With rev-vdW-DF2, we obtain for atomic I adsorbed on Si-terminated PtSi(011) (axes b < a < c) precovered with 17.7 Pt per nm² (1.58 nm² cell) a nearest-neighbour I_ads–Pt_surf distance of 2.67 Å.

Calculations on an O atom (bonded to 2 Ga and 2 Zn; 3.11 Å from the defect) at interstitial H (charge -1; as H on metal; nearest metals Zn at 1.7 Å, Zn at 1.7 Å, Ga at 3.1 Å, Ga at 3.2 Å and Ga at 3.4 Å) in amorphous oxide of Ga and Zn in the atomic ratio 1:1 with DFT (r2SCAN) (remark: not checked against measurements; a learned potential made the glass; usually not the lowest form at this charge; without the cell's charged background, about 0.2 eV higher per unit of positive charge; with the core hole its sign may differ) yield an initial-state chemical shift of the O 1s binding energy from its mean in the defect-free film of -0.23 eV and an initial-state ΔBE(O 1s) vs. the same atom without the defect of -0.31 eV.